First-principles data

formula & space group & system & functional & remark & result \\
\hline
Ni 4-atom cluster on α-cristobalite SiO$_2$(101) with 4.9 F per square nanometre & - & lowest-energy isomer identified, without surface reaction & r²SCAN+rVV10 & this method missed its lab check; an atom lies within the surface; includes the cost of raising sunken adatoms to the surface & energy per atom to break the cluster up completely into isolated adatoms on the surface 1.45 eV \\
gaseous SnCl2(py) & - & name: dichloro(pyridine)tin & ωB97M-V//ωB97X-D3(BJ) & - & C 2p contribution to the orbital occupied by the extra electron at the optimized anion geometry 72 %; N 2p contribution to the orbital occupied by the extra electron at the optimized anion geometry 23 %; r$_{rms}$ of the extra electron's orbital in the relaxed anion 2.0 Å \\
wurtzite AlN & P6$_3$mc & vacancy–carbon complex (V$_\text{Al}$–C$_\text{N}$), charge -1, spin 1/2, about Cs symmetry, nucleus: Al with 3 N at 1.87 to 1.92 Å and 1 C at 1.94 Å, 3.12 Å from the atom with the most spin & r²SCAN on HSE06 geometries & this charge is never the stable one; the isotropic part lacks core polarization & ²⁷Al isotropic hyperfine coupling constant 4.30 MHz; b(²⁷Al) = (A$_∥$ − A$_{iso}$)/2 -0.47 MHz \\
otherwise hydrogen-terminated Ge(110) surface & - & reaction SiCl2(g) → SiCl2* (addition to dangling bonds; the Si atom bridges the two sites) at two bonded surface atoms (bare Ge and bare Ge), 1.36 nm² supercell & HSE06-D3(BJ)//r²SCAN+rVV10 & not checked against measurements & reaction energy from separated reactants to product -1.89 eV \\
interstitial H in a-InGaZnO$_4$ cooled at a rate of 270 K ps⁻¹ & - & S7 (168-atom structural model) & r²SCAN + transition-state theory & a learned potential made the glass; the activation energy is too high, to judge by measurements & effective activation energy of defect diffusion, charge state +1, 100 to 400 °C 1.19 eV; log10 of the Arrhenius prefactor of the diffusivity in cm²/s for charge +1 between 100 and 400 °C -1.2 \\
a-Al$_2$O$_3$ slab with 7.2 surface OH per nm² & - & inhibitor layer of butylamine (bound by BuNH2 + OH* → C4H10N* + H2O), surface cell area 1.11 nm² & rev-vdW-DF2//r²SCAN+rVV10 & r2SCAN+rVV10 missed its lab check on layers' densities and losses; one patch of a glass that a learned potential made; some protons have moved; the slab has a lower form & stepwise reaction energy per added molecule for a coverage increase from 0 to 0.9 molecules/nm² 0.01 eV; stepwise reaction energy per added molecule for a coverage increase from 0.9 to 1.8 molecules/nm² -0.24 eV; stepwise reaction energy per added molecule for a coverage increase from 1.8 to 2.7 molecules/nm² 0.26 eV \\
ordered Hf$_{0.5}$Zr$_{0.5}$O$_2$ & Pc & lanthanum-on-zirconium substitution, polar orthorhombic phase, Hf and Zr in alternate (001) planes, charge 0, spin 1/2, about C1 symmetry, nucleus: Hf with 7 O at 2.01 to 2.34 Å, 2.08 Å from the atom with the most spin & PBEsol on HSE06 geometries & a lower, rearranged state exists & local spin population from Voronoi analysis -0.007 electrons \\
oxygen vacancy (V_O) in a-Ga$_2$O$_3$ & - & S5 (180-atom structural model) & DD-PBE0 + transition-state theory with r²SCAN prefactors & a learned potential made the glass; not checked against measurements & effective activation energy of defect diffusion, charge state +2, 100 to 400 °C 2.17 eV; log10 of the Arrhenius prefactor of the diffusivity in cm²/s for charge +2 between 100 and 400 °C -0.3 \\